Computed values

We ran LAK on the (100) surface of Mg1 Pb6 S7 (#12) (12.9 Å thick) and found that its calculated Eg (direct) is 2.065 eV.
We ran SevenNet-l3i5 (machine-learned potential) on Bi2 Ca1 O4 (#12) and found that its V/N is 18.0 Å³ per atom.
When Al1 In4 P4 Sb1 (#8) is calculated with HSE06, the calculated energy gap between occupied and unoccupied states is 0.050 eV.
When Hf4 S1 Se6 Te1 (#156) is calculated with LDA, the near-Fermi-level density of states (DOS, window half-width ≈ 0.4 eV) is 0.155 states/eV per atom.
When Bi1 Fr1 Na2 (#59) is calculated with PET-MAD-S 1.6 (machine-learned potential), the polycrystalline shear modulus in the Voigt-Reuss-Hill approximation is 7.85 GPa, the Hill Young's modulus EH is 19.10 GPa, the νH is 0.216, the polycrystalline longitudinal sound velocity is 2.126 km/s, the aggregate shear-wave velocity VS is 1.280 km/s and the Debye temperature (elastic) is 121.8 K.
We ran HSE06 on the Ta_Hf defect in Hf1 N5 Ti4 (#139) (site fraction 1/5) and found that its near-Fermi-level density of states (DOS, window half-width ≈ 0.4 eV) is 0.332 states/eV per atom.
When Al1 Ge2 O6 Ta1 (#146) is calculated with r2SCAN+rVV10, the lattice constant a is 4.955 Å, the cell parameter along the c axis is 19.40 Å, the D_calc is 5.424 g/cm³, the mean NN distance is 1.925 Å and the mean spacing of neighbouring layers is 6.467 Å.
When a (10-11) film of MgB2 (about 11 Å thick, with Al for the outermost Mg) is calculated with r2SCAN, the near-Fermi-level density of states (DOS, window half-width ≈ 0.2 eV) is 0.219 states/eV per atom.